Computed values

threefold-coordinated Ga atom with one dangling bond and three N neighbours, near the interface between SiO₂ and the polar faces of Al₀.₂₅Ga₀.₇₅N, 0.6 Å into the Al0.25Ga0.75N from interface 1, the metal face, (0001), of Al0.25Ga0.75N against SiO2, total charge 0, reaction: among the atoms of Ga• + NH3, a step that breaks N-H and forms Ga-H by LC-ωPBE (remark: one path at one site in one model; a more direct path may be much lower; not checked against measurements) → energy of the transition state with respect to the neutral dangling bond plus free NH₃ 0.26 eV